- Au4PtY5 (P4/mmm): r2SCAN Re εr at 633 nm wavelength -3.8, optical dielectric constant (imaginary part, 633 nm) 5.3
- Ni2SrSi2N (I4/mmm): r2SCAN Re εr at 633 nm wavelength -0.80, optical dielectric constant (imaginary part, 633 nm) 6.3
- InZn10Mg (Pmmm): r2SCAN Re εr at 633 nm wavelength -28, optical dielectric constant (imaginary part, 633 nm) 26
- ordered Hf0.25Zr0.75Fe (P4/mmm): r2SCAN Re εr at 633 nm wavelength 3.6, optical dielectric constant (imaginary part, 633 nm) 24
- ZrNiAl2 (Cmcm): r2SCAN Re εr at 633 nm wavelength -0.02, optical dielectric constant (imaginary part, 633 nm) 22
- Ni3Te2 (P21/m): r2SCAN Re εr at 633 nm wavelength -5.1, optical dielectric constant (imaginary part, 633 nm) 11
- Ga4PtBa4 (P42/nmc): r2SCAN Re εr at 633 nm wavelength 4.1, optical dielectric constant (imaginary part, 633 nm) 20
- Y8PTe4Se3 (R-3m): r²SCAN+rVV10 Re εr at 633 nm wavelength -1.9, optical dielectric constant (imaginary part, 633 nm) 7.5
- W4LaO12 (Im-3m): r²SCAN+U Re εr at 633 nm wavelength -1.8, optical dielectric constant (imaginary part, 633 nm) 0.41
- SrYNi2P2 (P63/mmc): r2SCAN Re εr at 633 nm wavelength 0.67, optical dielectric constant (imaginary part, 633 nm) 13
- TiGeSi (C2/c): r2SCAN Re εr at 633 nm wavelength 7.0, optical dielectric constant (imaginary part, 633 nm) 22
- Sn3Ni12Te (P4/mmm): r2SCAN Re εr at 633 nm wavelength -12, optical dielectric constant (imaginary part, 633 nm) 19